Simulation summary

r²SCAN+rVV10 run on Ir₃Ni₅ (Cmmm, No. 65), neutral Ni-site vacancy (V(Ni)) (site 2 of 3), 32-site supercell finished: density of states within about 0.4 eV of the Fermi energy = 1.398 states/eV per atom
BEEF-vdW run on Y₂Au₃Al₄Sn (C222, No. 21), Hg on the Al site (Hg(Al)) (site 1 of 3), 1-in-12 replacement finished: density of states within about 0.4 eV of the Fermi energy = 0.365 states/eV per atom
HSE06 hybrid DFT run on SrNi₄SbAs₂ (P4/mmm, No. 123), neutral As on the Ni site (As(Ni)), 32-site supercell finished: density of states within about 0.4 eV of the Fermi energy = 0.397 states/eV per atom
HISS run on Cu₃AsTe₄ (Pmn2₁, No. 31) finished: density of states within about 0.4 eV of the Fermi energy = 0.163 states/eV per atom
SG4 run on Mg₂LaPt₂ (I4/mmm, No. 139), Co on the Pt site (Co(Pt)), 1-in-10 replacement finished: density of states within about 0.4 eV of the Fermi energy = 0.523 states/eV per atom
DFT (PBEsol) run on Ni₃PtS₄ (Fmmm, No. 69) finished: density of states within about 0.4 eV of the Fermi energy = 0.481 states/eV per atom, ΔE_mix vs. P42/mmc PtS and P42/mmc NiS = 6.809 meV per atom
r2SCAN meta-GGA run on LaTa₄O₁₂ (Im3̄m, No. 229), Nb on the Ta site (Nb(Ta)), 1-in-8 replacement finished: density of states within about 0.4 eV of the Fermi energy = 0.378 states/eV per atom
r²SCAN+SOC run on Nb3WAl2C2 (P3m1), P substituting for C (next to 6 Nb), 1 in 8 finished: density of states within about 0.4 eV of the Fermi energy = 0.386 states/eV per atom